An O atom (bonded to 1 In, 1 Ga and 2 Zn; 2.92 Å from the defect) at an O vacancy (charge +2; the missing O was bonded to 1 In, 1 Ga and 2 Zn; nearest metals Zn at 2.1 Å, Zn at 2.2 Å, Ga at 2.2 Å, In at 2.3 Å and Ga at 2.9 Å) in amorphous InGaZnO4 (cooled at 3 K/ps) was studied in HSE06 on r2SCAN geometries (remark: such values missed their lab check; a learned potential made the glass), where its ¹⁷O C_Q equals 2.99 MHz.